Compound & Symmetry & System & Functional & Remark & Equilibrium activation energy Q for diffusion via Ir vacancies in the Ir-rich limit, measured from its lowest-energy site [eV] & Equilibrium activation energy Q for diffusion via Ir vacancies in the Si-rich limit, measured from its lowest-energy site [eV] \\
\hline
Ir1 Si1 & Pnma, #62 & Hf dissolved, element-rich limits at μ$_i$ = μ$_i$(pure element) or where a vacancy formation energy reaches zero, other compounds neglected & RPBE on r2SCAN geometries & the same calculation in r2SCAN missed its lab check & 4.89 & 2.53 \\